single Cu atom on free-standing ML h-BN with an B-rich 5-7 tilt grain boundary (B-B bonds, misorientation 21.8°), adsorption from the upper side, 96 sheet atoms per supercell / r2SCAN+rVV10 (remark: the cell has a second, opposite boundary) / ε_HOMO relative to E_vac on the atom's side: -4.41 eV / ε_LUMO relative to E_vac on the atom's side: -3.28 eV
single W adatom on a free-standing pristine InSe monolayer, initial adsorption site, periodic layer of 64 atoms per supercell / HSE06+rVV10 on r2SCAN+rVV10 geometries / ε_HOMO relative to E_vac on the atom's side: -4.84 eV / ε_LUMO relative to E_vac on the atom's side: -4.09 eV
one Mg atom on free-standing monolayer 1T-ZrS2 with two S vacancies, one in each face and as close as they can be, where it lands, in a periodic sheet of 46 atoms / HSE06+rVV10 on r2SCAN+rVV10 geometries (remark: the spin state depends on the k-mesh) / ε_HOMO relative to E_vac on the atom's side: -4.87 eV / ε_LUMO relative to E_vac on the atom's side: -4.55 eV
Bi adatom on free-standing single-layer 1H-MoS2 containing three empty S columns about one ring, initial adsorption site, periodic layer of 75 atoms per supercell / r2SCAN+rVV10 / ε_HOMO relative to E_vac on the atom's side: -5.61 eV / ε_LUMO relative to E_vac on the atom's side: -5.23 eV